Calculations on BeSnAsP [I212121, orthorhombic] with G0W0 from r²SCAN (with r²SCAN's spin-orbit coupling added) yield a computed least direct gap by G0W0 with spin-orbit coupling of 1.67 eV and a computed excess of the least direct gap over the band gap by G0W0 with spin-orbit coupling of 0.15 eV. Calculations on CdInPS [Pmn21, orthorhombic] with G0W0 from r²SCAN (with r²SCAN's spin-orbit coupling added) yield a computed least direct gap by G0W0 with spin-orbit coupling of 1.58 eV and a computed excess of the least direct gap over the band gap by G0W0 with spin-orbit coupling of 0.00 eV. Calculations on zinc indium tin phosphide (ZnIn2SnP4) [I-42m, tetragonal] with G0W0 from r²SCAN (with r²SCAN's spin-orbit coupling added) yield a computed least direct gap by G0W0 with spin-orbit coupling of 1.51 eV and a computed excess of the least direct gap over the band gap by G0W0 with spin-orbit coupling of 0.00 eV. With G0W0 from r²SCAN (with r²SCAN's spin-orbit coupling added), we obtain for BaH(OH) [P4/nmm, tetragonal] a computed least direct gap by G0W0 with spin-orbit coupling of 5.04 eV and a computed excess of the least direct gap over the band gap by G0W0 with spin-orbit coupling of 0.00 eV. Calculations on thallium lanthanum oxide (TlLaO3) [P21/m, monoclinic] with G0W0 from r²SCAN (with r²SCAN's spin-orbit coupling added) yield a computed least direct gap by G0W0 with spin-orbit coupling of 3.21 eV and a computed excess of the least direct gap over the band gap by G0W0 with spin-orbit coupling of 0.27 eV. Calculations on Li2SnGeS4 [Cm, monoclinic] with G0W0 from r²SCAN (with r²SCAN's spin-orbit coupling added) yield a computed least direct gap by G0W0 with spin-orbit coupling of 3.27 eV and a computed excess of the least direct gap over the band gap by G0W0 with spin-orbit coupling of 0.09 eV. Calculations on SrPdTeO6 [P312, trigonal] with G0W0 from r²SCAN (with r²SCAN's spin-orbit coupling added) yield a computed least direct gap by G0W0 with spin-orbit coupling of 3.70 eV and a computed excess of the least direct gap over the band gap by G0W0 with spin-orbit coupling of 0.05 eV. Calculations on BiGaTeO6 [P312, trigonal] with G0W0 from r²SCAN (with r²SCAN's spin-orbit coupling added) yield a computed least direct gap by G0W0 with spin-orbit coupling of 3.68 eV and a computed excess of the least direct gap over the band gap by G0W0 with spin-orbit coupling of 0.03 eV. With G0W0 from r²SCAN (with r²SCAN's spin-orbit coupling added), we obtain for yttrium aluminum oxide (Y4Al4O11) [P1, triclinic] a computed least direct gap by G0W0 with spin-orbit coupling of 3.76 eV and a computed excess of the least direct gap over the band gap by G0W0 with spin-orbit coupling of 0.21 eV. With G0W0 from r²SCAN (with r²SCAN's spin-orbit coupling added), we obtain for strontium indium phosphide (Sr3InP3) [Pnma, orthorhombic] a computed least direct gap by G0W0 with spin-orbit coupling of 1.73 eV and a computed excess of the least direct gap over the band gap by G0W0 with spin-orbit coupling of 0.00 eV. With G0W0 from r²SCAN (with r²SCAN's spin-orbit coupling added), we obtain for ZnAlAsSe [R3m, rhombohedral] a computed least direct gap by G0W0 with spin-orbit coupling of 2.66 eV and a computed excess of the least direct gap over the band gap by G0W0 with spin-orbit coupling of 0.00 eV. With G0W0 from r²SCAN (with r²SCAN's spin-orbit coupling added), we obtain for strontium hafnium nitride (SrHfN2) [P4/nmm, tetragonal] a computed least direct gap by G0W0 with spin-orbit coupling of 2.79 eV and a computed excess of the least direct gap over the band gap by G0W0 with spin-orbit coupling of 0.00 eV. Calculations on Ga4SnSb2Te [I-42m] with G0W0 from r²SCAN (with r²SCAN's spin-orbit coupling added) yield a computed least direct gap by G0W0 with spin-orbit coupling of 0.42 eV and a computed excess of the least direct gap over the band gap by G0W0 with spin-orbit coupling of 0.00 eV. Calculations on hafnium tin oxide (HfSnO4) [Cmmm, orthorhombic] with G0W0 from r²SCAN (with r²SCAN's spin-orbit coupling added) yield a computed least direct gap by G0W0 with spin-orbit coupling of 4.69 eV and a computed excess of the least direct gap over the band gap by G0W0 with spin-orbit coupling of 0.00 eV. With G0W0 from r²SCAN (with r²SCAN's spin-orbit coupling added), we obtain for Ag2ZnSiS4 [Pc] a computed least direct gap by G0W0 with spin-orbit coupling of 3.19 eV and a computed excess of the least direct gap over the band gap by G0W0 with spin-orbit coupling of 0.10 eV. Calculations on Sc2GeTe4 [C2/m, monoclinic] with G0W0 from r²SCAN (with r²SCAN's spin-orbit coupling added) yield a computed least direct gap by G0W0 with spin-orbit coupling of 1.54 eV and a computed excess of the least direct gap over the band gap by G0W0 with spin-orbit coupling of 0.06 eV. With G0W0 from r²SCAN (with r²SCAN's spin-orbit coupling added), we obtain for YAlTeO6 [P-31c, trigonal] a computed least direct gap by G0W0 with spin-orbit coupling of 6.71 eV and a computed excess of the least direct gap over the band gap by G0W0 with spin-orbit coupling of 0.11 eV. With G0W0 from r²SCAN, we obtain for calcium aluminum oxide (Ca2Al2O5) [Ima2, orthorhombic] a computed least direct gap by G0W0 with spin-orbit coupling of 6.40 eV and a computed excess of the least direct gap over the band gap by G0W0 with spin-orbit coupling of 0.00 eV. With G0W0 from r²SCAN, we obtain for MgAlO(BO3) [Pnma] a computed least direct gap by G0W0 with spin-orbit coupling of 8.05 eV and a computed excess of the least direct gap over the band gap by G0W0 with spin-orbit coupling of 0.00 eV. Calculations on Y2Ge2O7 [P21/c, monoclinic] with G0W0 from r²SCAN (with r²SCAN's spin-orbit coupling added) yield a computed least direct gap by G0W0 with spin-orbit coupling of 6.79 eV and a computed excess of the least direct gap over the band gap by G0W0 with spin-orbit coupling of 0.00 eV. Calculations on strontium niobium oxide (Sr2Nb2O7) [C2/m, monoclinic] with G0W0 from r²SCAN (with r²SCAN's spin-orbit coupling added) yield a computed least direct gap by G0W0 with spin-orbit coupling of 6.73 eV and a computed excess of the least direct gap over the band gap by G0W0 with spin-orbit coupling of 0.19 eV. Calculations on GaSe [P-6m2] with G0W0 from r²SCAN (with r²SCAN's spin-orbit coupling added) yield a computed least direct gap by G0W0 with spin-orbit coupling of 2.15 eV and a computed excess of the least direct gap over the band gap by G0W0 with spin-orbit coupling of 0.00 eV. Calculations on magnesium oxide (MgO) [F-43m, cubic] with G0W0 from r²SCAN yield a computed least direct gap by G0W0 with spin-orbit coupling of 6.62 eV and a computed excess of the least direct gap over the band gap by G0W0 with spin-orbit coupling of 0.00 eV. Calculations on CaMoO4 [C2/m] with G0W0 from r²SCAN (with r²SCAN's spin-orbit coupling added) yield a computed least direct gap by G0W0 with spin-orbit coupling of 7.09 eV and a computed excess of the least direct gap over the band gap by G0W0 with spin-orbit coupling of 0.00 eV.